Calculated properties

According to DFT-PBEsol, a two-dimensional crystal of Nb2MoReSeS7 has a ⟨d_NN⟩ of 2.411 Å, a distance between the outermost atomic planes of 3.328 Å, an a of 3.231 Å, a lattice parameter b of 11.13 Å and a mean bond length between the Nb site and its 6 nearest neighbours of 2.446 Å.

According to DFT-PBEsol, Nb7Co6 μ phase (ε = +1% along [0001], all other strain components zero) has a ⟨d_NN⟩ of 2.527 Å, a minimum distance from Nb to its nearest neighbors of 2.504 Å and a longest Nb bond length in the first coordination shell of 3.127 Å.

According to DFT-PBE, ordered GaP0.25As0.75 [R3m, No. 160] (+1% (0001) biaxial strain, out-of-plane dimension fixed) has a ⟨d_NN⟩ of 2.462 Å, a minimum distance from Ga to its nearest neighbors of 2.396 Å and a longest Ga bond length in the first coordination shell of 2.497 Å.

At the DFT-PBEsol level, a two-dimensional crystal of BiSbSe2Te (biaxial in-plane strain ε = +2.25%) shows a ⟨d_NN⟩ of 2.906 Å, a distance between the outermost atomic planes of 7.013 Å, a minimum distance from Sb to its nearest neighbors of 2.822 Å and a longest Sb bond length in the first coordination shell of 3.149 Å.